GW (G₀W₀@HSE06) predicts that CsBrF<sub>2</sub> (Pnnm) (+1% (010) biaxial strain) has a calculated minimum direct band gap of 8.216 eV.

r2SCAN+D4 predicts that LiBaSeH (P4/nmm) has a calculated minimum direct band gap of 2.533 eV.

DD-r2SCANH predicts that Pb<sub>2</sub>Sn<sub>2</sub>Se<sub>2</sub>STe (Cm) (+1% (001) biaxial strain) has a calculated minimum direct band gap of 0.574 eV.

HSE predicts that TiSiO4 (P2/c) (on the lattice of SnSiO4) has a calculated minimum direct band gap of 3.912 eV.